| Compound | Space group | System | Theory | Remark | Defect formation enthalpy ΔHf [eV] |
|---|---|---|---|---|---|
| PdNb2S6 | C2/m | neutral Nb vacancy, 27-atom cell, from the pure elements | r2SCAN+rVV10 | - | 6.90 |
| Co₂CaSiGe | #107 | neutral nitrogen interstitial, 25-atom cell, from the pure elements | rev-vdW-DF2 | doubtful: it includes the strain energy of another functional's geometry | -0.11 |
| In₂MgSe₄ | #227 | neutral magnesium interstitial, 28-atom cell, from the pure elements | r2SCAN+D3(BJ)-ATM | - | 0.12 |
| MgTiCu4 | P4/mmm | neutral Mg-on-Ti antisite, 24-atom cell, from the pure elements | PET-OMat-S (machine-learned potential) | - | 0.21 |
| Y6RuGa2 | P31m | neutral Ru-on-Ga antisite, 27-atom cell, from the pure elements | SevenNet-0 (machine-learned potential) | doubtful: it relaxed to a cell whose proportions differ from the given one's by over 8% | 0.48 |
| ordered Sn₀.₃₇₅Si₀.₆₂₅ | #156 | neutral tin-site vacancy (next to 1 Si and 3 Sn), 32-atom cell, Sn-rich | LAK | doubtful: it includes the strain energy of another functional's geometry | -0.35 |
| AuRh₃Y₄ | #123 | neutral rhodium-site vacancy (site 1 of 2), 32-atom cell, from the pure elements | HSE06 | doubtful: it includes the strain energy of another functional's geometry | 2.19 |
| BaGaSnSb3 | P21/m | neutral Sb vacancy (next to 2 Ba, 3 Ga and 1 Sn), 24-atom cell, from the pure elements | SevenNet-0 (machine-learned potential) | - | 0.84 |
| NpNi2Si2 | I4/mmm | neutral C interstitial, 40-atom cell, from the pure elements | LDA | doubtful: it includes the strain energy of another functional's geometry | 1.17 |
| MoTiHfSi₆ | #3 | neutral silicon-on-titanium antisite, 36-atom cell, from the pure elements | r2SCAN | - | 4.74 |
| Si3C | P-3m1 | neutral C vacancy, 32-atom cell, Si-rich | PBEsol+D3(BJ) | doubtful: it includes the strain energy of another functional's geometry | 0.01 |
| Mn₄VZr | #216 | neutral manganese-site vacancy, 24-atom cell, from the pure elements | r2SCAN+rVV10 | doubtful | 2.17 |
| TiCoSi | P4/nmm | neutral Co-on-Si antisite, 24-atom cell, from the pure elements | mBEEF | - | 2.39 |
| Cs3Li2Br5 | Imm2 | neutral Br vacancy (3-fold site), 30-atom cell, from the pure elements | r2SCAN | - | 4.51 |
| PtSnS₄ | #164 | neutral tin interstitial, 36-atom cell, from the pure elements | r2SCAN+D3(BJ) | - | 1.42 |
| ordered YSc₁.₅In₁.₅N₄ | #35 | neutral nitrogen-site vacancy (next to 3 In, 1 Sc and 2 Y), 32-atom cell, from the pure elements | HSE06 | doubtful: it includes the strain energy of another functional's geometry | 2.34 |
| Nb₃TiC₃ | #160 | neutral nitrogen interstitial, 28-atom cell, from the pure elements | r2SCAN | - | -3.07 |
| SrW4O12 | Im-3m | neutral W vacancy, 34-atom cell, from the pure elements | PBEsol | - | 12.84 |
| Mo6PtAl | P-4m2 | neutral Pt vacancy, 32-atom cell, from the pure elements | SevenNet-0 (machine-learned potential) | - | 2.89 |
| NbTlBa₂O₆ | #148 | neutral barium-site vacancy, 40-atom cell, from the pure elements | r2SCAN | - | 9.80 |
| SnNbY | #129 | neutral niobium-on-yttrium antisite, 24-atom cell, from the pure elements | SCAN+rVV10 | doubtful: it includes the strain energy of another functional's geometry | 1.90 |
| Sn₂AgGeAs₄ | #121 | neutral germanium-on-tin antisite, 32-atom cell, from the pure elements | r2SCAN | - | 0.20 |
| InPd₆W | #123 | neutral palladium-site vacancy (next to 2 In, 8 Pd and 2 W), 32-atom cell, from the pure elements | LDA | doubtful: it includes the strain energy of another functional's geometry | 2.43 |
| InNb₅ | #123 | neutral indium-site vacancy, 24-atom cell, In-rich | r2SCAN | - | 2.71 |